First-principles data

When monoclinic Br$_{3}$Se (No. 8) is calculated with HSE06+D3, the calculated lowest direct band-gap energy E$_{dir}$ is 2.324 eV.
We ran optB86b-vdW+SOC on ThCr2Si2-type Co$_{2}$NpSi$_{2}$ (remark: not the ground state) and found that its density of states N(E) averaged over approximately E$_{F}$ ± 0.2 eV is 1.504 states/eV per atom, its maximum local spin moment is 2.837 Bohr magnetons and its magnitude of the largest atomic orbital magnetic moment is 2.845 Bohr magnetons.
We ran GW (G0W0@r²SCAN) on triclinic C$_{18}$H$_{10}$S$_{4}$ (No. 2) (under 6 GPa) and found that its calculated band-gap energy is 1.32 eV.
We ran DFT (PBEsol) on Sr2Sc2O5 (P4/mmm) (-1% uniaxial strain along [100]) and found that its calculated band-gap energy is 2.06 eV.
When tetragonal CrPt$_{12}$Sn$_{3}$ (No. 123) is calculated with DFT (r2SCAN), the density of states N(E) averaged over approximately E$_{F}$ ± 0.4 eV is 0.626 states/eV per atom, the spin polarisation in the vicinity of the Fermi level is 36.87 % and the maximum local spin moment is 3.253 Bohr magnetons.
When triclinic C$_{14}$H$_{14}$N$_{4}$O$_{4}$ (No. 2) is calculated with DFT-LDA (remark: doubtful: it includes the strain energy of another functional's geometry), the E$_{form}$ is -0.31 eV atom⁻¹.
We ran DFT (PBEsol) on monoclinic ordered Ba$_{0.5}$Sr$_{0.5}$PbTe$_{2}$ (No. 10) and found that its mean atomic volume is 36.3 Å^3/atom.
When tetragonal AgCd$_{2}$V (No. 123) is calculated with DFT (r2SCAN), the mean atomic volume is 18.7 Å^3/atom.
We ran HISS on monoclinic PtSe$_{6}$Ti$_{2}$ (No. 12) (remark: doubtful) and found that its calculated lowest direct band-gap energy E$_{dir}$ is 0.502 eV.
We ran N12-SX on rhombohedral O$_{6}$Si$_{2}$SnZn (No. 146) and found that its calculated lowest direct band-gap energy E$_{dir}$ is 4.186 eV and its median ħω of optical transitions is 10.08 eV.
When tetragonal SiW (No. 129) is calculated with MACE-MPA-0 (machine-learned potential), the B$_{0}$ is 292 GPa.
When tetragonal Cu$_{2}$HgS$_{4}$Ti (No. 121) is calculated with DFT-LDA (remark: doubtful: the gap is so narrow that the bands may be inverted), the effective mass of electrons is 0.63 m_e.
When PbTiO3 (P4mm) is measured, the refractive index is 2.668 (ceramic, at 633 nm). We ran GW (G0W0@r²SCAN) on cubic PbTiO3 (Pm-3m) and found that its threshold energy for strong absorption (10 per micrometer) is 4.237 eV, its optical reflectivity at a wavelength of 589 nm is 20.21 %, its 589 nm refractive index is 2.633, its extinction coefficient κ (λ = 589 nm) is 0.000, its 193 nm refractive index is 2.671 and its extinction coefficient κ (λ = 193 nm) is 1.468.
When monoclinic La$_{2}$O$_{7}$Zr$_{2}$ (No. 4) is calculated with DFT (PBEsol), the min. optical phonon freq. at Γ (imag. as negative) is 50.27 cm^-1, the one-third of the trace of the high-frequency dielectric tensor is 4.870 and the orientationally averaged refractive index in the long-wavelength limit is 2.207.
Experiment gives Ar (Fm-3m) an exciton binding energy of 2.1 eV (solid, single crystal, n=1 Frenkel exciton) and a refractive index of 1.29 (solid, 20 K). When fcc Ar (No. 225) is calculated with HSE06+BSE, the lowest direct exciton binding energy is 2.511 eV, the E$_{X}$ (lowest bright state) is 7.648 eV and the real part of the complex refractive index at 589 nm with excitonic effects is 1.389.
We ran DFT (r2SCAN) on triclinic ordered Zr$_{0.5}$Ti$_{0.5}$Si$_{2}$ (No. 2) (shear strain of +3% between the [100] and [010] directions) and found that its density of states N(E) averaged over approximately E$_{F}$ ± 0.4 eV is 0.290 states/eV per atom, its strain energy per atom is 4.429 meV/atom and its τ is 2.958 GPa.
When rhombohedral Cr$_{2}$NiO$_{6}$Sc (No. 146) (uniaxial strain ε = -1.2% along [11$\bar{2}$0]) is calculated with DFT (r2SCAN), the density of states N(E) averaged over approximately E$_{F}$ ± 0.2 eV is 0.439 states/eV per atom, the spin polarisation in the vicinity of the Fermi level is 100 %, the maximum local spin moment is 2.643 Bohr magnetons, the strain energy per atom is 0.946 meV/atom and the uniaxial normal stress (compression negative) is -2.628 GPa.
We ran GFN1-xTB (tight binding) on RhPd8 (I4/mmm) and found that its G$_{H}$ is 11.50 GPa, its Young's modulus (Voigt–Reuss–Hill average) is 33.63 GPa, its C$_{11}$ is 167.6 GPa, its C$_{12}$ is 134.9 GPa, its C$_{13}$ is 145.7 GPa and its C$_{33}$ is 158.2 GPa.
When orthorhombic O$_{4}$Rb$_{3}$Sb (No. 44) is calculated with DFT (r2SCAN), the calculated band-gap energy is 3.02 eV.
We ran PBE+U on monoclinic B$_{5}$Ca$_{2}$Eu$_{2}$Ni$_{3}$ (No. 12) and found that its maximum local spin moment is 6.660 Bohr magnetons.
When tetragonal Bi$_{2}$CuKO$_{2}$Se$_{2}$ (No. 115) is calculated with MACE-MPA-0 (machine-learned potential) (remark: without LO-TO splitting), the highest optical phonon frequency at Γ is 409 cm^-1.
When hexagonal Ga$_{2}$RuSc$_{3}$Zn$_{3}$ (No. 189) is calculated with DFT (r2SCAN), the lattice parameter along the a axis is 6.496 angstrom, the unit-cell parameter c is 4.255 angstrom, the mass per unit volume is 6.103 g cm⁻³ and the average nearest-neighbour interatomic distance is 2.586 angstrom.
We ran PET-OMat-S (machine-learned potential) on tetragonal AgIr$_{6}$Ni (No. 123) and found that its G$_{H}$ is 109.7 GPa, its Young's modulus (Voigt–Reuss–Hill average) is 289.2 GPa, its C$_{11}$ is 374.3 GPa, its C$_{12}$ is 215.9 GPa, its C$_{13}$ is 207.7 GPa and its C$_{33}$ is 378.0 GPa.
We ran HISS on Pt2SSeSnTe4 (Cm) (shear strain of +3% between the [001] and [010] directions) and found that its calculated band-gap energy is 0.00 eV.
When trigonal GeO$_{6}$TaY (No. 149) is calculated with DFT (PBEsol), the effective mass of electrons is 0.61 m_e.
When MgCu3 (Pmmn) is calculated with EAM (force field) (remark: doubtful: it relaxed to a cell whose proportions differ from the given one's by over 8%), the B$_{0}$ is 105 GPa.
We ran DFT (PBEsol) on tetragonal CaS$_{2}$Sn (No. 123) and found that its min. optical phonon freq. at Γ (imag. as negative) is 67.86 cm^-1.
We ran r²SCAN+rVV10 on trigonal LaO$_{6}$PtSb (No. 162) (remark: doubtful: it includes the strain energy of another functional's geometry) and found that its energy per atom referenced to the P312 atomic arrangement is 54.12 meV/atom.
When Ca2OF2 (P-3m1) is calculated with DSH, the calculated lowest direct band-gap energy E$_{dir}$ is 8.789 eV.
When hexagonal KNaRbSb (No. 187) is calculated with SevenNet-l3i5 (machine-learned potential), the mean atomic volume is 40.2 Å^3/atom.
When orthorhombic ordered Sn$_{0.3}$Ge$_{0.4}$Si$_{0.3}$ (No. 44) is calculated with N12 (remark: doubtful: it includes the strain energy of another functional's geometry), the E$_{form}$ is 0.11 eV atom⁻¹.
When tetragonal FeLu$_{4}$Zn$_{3}$ (No. 123) is calculated with DFT (r2SCAN), the calculated band-gap energy is 0.00 eV.